Simulation summary

## diamond cubic Si (Fd-3m, No. 227), complex formed by a hydrogen interstitial and tin at a substitutional site, charge -1, C3v symmetry, local vibrational mode: the highest of 2, mainly a stretch of Si-H
RPBE at r2SCAN's lattice results
remark: rough, as the stretch pulls hard on its neighbours
harmonic wavenumber (64-site cell, one k-point): 1318 cm-1

## (101)-oriented alpha-cristobalite SiO2 with 4.9 Q3 Si-OH surface sites per nm², band of the Si-O stretch of OH bonded to Si (mixed with the motion of the slab's own bonds; one mode per cell) at the reacting site after the step O-HfCl3* + NH3 → O-HfCl2(NH2)* + HCl (earlier: HfCl4 binds at O-H and loses Cl as HCl), 1.6 nm² cell
rev-vdW-DF2 results
remark: such values missed their lab check in r2SCAN+rVV10; the product may have lower forms
harmonic wavenumber: 938 cm-1